Simulation summary

According to revPBE, half-Heusler titanium cobalt antimonide (F$\bar{4}$3m, no. 216) (-3% biaxial strain in the (111) plane) has an E(ε) − E(0) of 24.46 meV per atom.
At the MACE-MPA-0 (machine-learned potential) level, In$_{2}$Ga$_{2}$SeTe$_{3}$ (Fmm2, no. 42) (-3% biaxial strain in the (100) plane) shows an E(ε) − E(0) of 6.289 meV per atom and a mean biaxial stress (tension positive) of -1.195 GPa.
At the optB88-vdW level, ordered CdSe$_{0.5}$Te$_{0.5}$ (P$\bar{4}$m2, no. 115) (+3% biaxial strain in the (001) plane, other dimensions held) shows an E(ε) − E(0) of 15.03 meV per atom and a mean biaxial stress (tension positive) of 2.277 GPa.
At the SevenNet-l3i5 (machine-learned potential) level, Hf$_{2}$Zr$_{3}$TaN$_{6}$ (P3m1, no. 156) (-1.5% biaxial strain in the (0001) plane) shows an E(ε) − E(0) of 8.603 meV per atom and a mean biaxial stress (tension positive) of -8.024 GPa.
At the LDA level, Pb2ZrTiO6 (P4mm) (+1.2% biaxial strain in the (001) plane) shows an E(ε) − E(0) of 2.431 meV per atom and a mean biaxial stress (tension positive) of 2.602 GPa.
According to PET-OMat-S (machine-learned potential), SrPtSb (P$\bar{6}$m2, no. 187) (+1.5% biaxial strain in the (0001) plane) has an E(ε) − E(0) of 5.925 meV per atom and a mean biaxial stress (tension positive) of 2.383 GPa.
At the PBE level, NbWO$_{4}$ (Cmmm, no. 65) (-2.4% uniaxial strain along [100]) shows an E(ε) − E(0) of 11.96 meV per atom and an applied uniaxial stress (σ > 0 for tension) of -13.60 GPa.
According to MACE-MPA-0 (machine-learned potential), SrCaCu$_{2}$O$_{4}$ (P4/mmm, no. 123) (+1% biaxial strain in the (001) plane, other dimensions held) has an E(ε) − E(0) of 2.905 meV per atom and a mean biaxial stress (tension positive) of 3.543 GPa.
According to PBE, MgCdPb2O4 (Pm) (+1.8% shear strain between [001] and [010]) has an E(ε) − E(0) of 0.203 meV per atom and a shear component of the stress tensor of 0.168 GPa.
According to AM05, WO3 (Pm-3m) (-2% biaxial strain in the (001) plane) has an E(ε) − E(0) of 26.39 meV per atom and a mean biaxial stress (tension positive) of -15.64 GPa.
At the PBEsol level, HgS (mercury sulfide) (P6$_{3}$mc, no. 186) (+2.25% biaxial strain in the (0001) plane) shows an E(ε) − E(0) of 7.564 meV per atom and a mean biaxial stress (tension positive) of 2.145 GPa.
According to MEAM (force field), Mn$_{2}$CoNi (Pmmm, no. 47) (-1% biaxial strain in the (001) plane) has an E(ε) − E(0) of 1.964 meV per atom and a mean biaxial stress (tension positive) of -2.731 GPa.
At the GFN1-xTB (tight binding) level, Ti$_{4}$CN (I$\bar{4}$m2, no. 119) (-1% biaxial strain in the (001) plane) shows an E(ε) − E(0) of 2.220 meV per atom and a mean biaxial stress (tension positive) of -3.102 GPa.
At the PBE level, a sheet of WS2 (+3% biaxial strain in its plane) shows an E(ε) − E(0) of 21.94 meV per atom and an average in-plane stress (tensile positive) of 3.675 N/m.
At the PBE level, YSc$_{2}$InN$_{4}$ (I$\bar{4}$m2, no. 119) (+1% biaxial strain in the (001) plane) shows an E(ε) − E(0) of 2.456 meV per atom and a mean biaxial stress (tension positive) of 3.144 GPa.
At the SevenNet-l3i5 (machine-learned potential) level, YScTa$_{2}$O$_{8}$ (P2, no. 3) (+1.6% biaxial strain in the (001) plane) shows an E(ε) − E(0) of 4.813 meV per atom and a mean biaxial stress (tension positive) of 3.752 GPa.
According to PBEsol, rutile tin dioxide (P4$_{2}$/mnm, no. 136) (+2% biaxial strain in the (001) plane, other dimensions held) has an E(ε) − E(0) of 10.32 meV per atom and a mean biaxial stress (tension positive) of 6.850 GPa.
At the PET-OMat-S (machine-learned potential) level, In3GaAl2N6 (P3m1) (+1% biaxial strain in the (10-10) plane) shows an E(ε) − E(0) of 2.394 meV per atom and a mean biaxial stress (tension positive) of 2.802 GPa.
According to LDA, GaSb (I-4m2) (-1.5% uniaxial strain along [110]) (remark: doubtful) has an E(ε) − E(0) of 2.241 meV per atom.
At the PBE level, CoAuC$_{2}$Se$_{2}$ (Pc, no. 7) (-1% biaxial strain in the (001) plane) shows an E(ε) − E(0) of 2.031 meV per atom and a mean biaxial stress (tension positive) of -2.480 GPa.
According to PBE, PbSnSTe (Pmm2, no. 25) (-1.5% biaxial strain in the (001) plane) has an E(ε) − E(0) of 3.525 meV per atom and a mean biaxial stress (tension positive) of -1.193 GPa.
At the PET-OMat-S (machine-learned potential) level, 6H-silicon carbide (P6$_{3}$mc, no. 186) (+2% biaxial strain in the (10-10) plane, other dimensions held) shows an E(ε) − E(0) of 13.73 meV per atom and a mean biaxial stress (tension positive) of 10.03 GPa.
According to PBEsol, wurtzite InSb (P63mc) (+2.25% shear strain between [0001] and [11-20]) has an E(ε) − E(0) of 0.863 meV per atom and a shear component of the stress tensor of 0.358 GPa.
At the Tersoff (force field) level, ordered Ge$_{0.75}$Si$_{0.25}$ (P3m1, no. 156) (+3.6% uniaxial strain along [11-20], other dimensions held) shows an E(ε) − E(0) of 13.76 meV per atom and an applied uniaxial stress (σ > 0 for tension) of 5.444 GPa.